First-principles data

formula, space group, measured, method, lattice parameter along the a axis [Å]
cubic BaF2, Fm-3m, "a = 6.2 Å (cubic, 300 K)", r2SCAN+rVV10, 6.163